Simulation summary

CaMnO3 (space group I4/mcm, tetragonal); PET-OMat-S (machine-learned potential); volume: 10.8 Å³/atom
AlGa4As5 (space group I-4, tetragonal); PET-OMat-S+D3(BJ) (machine-learned potential); volume: 22.9 Å³/atom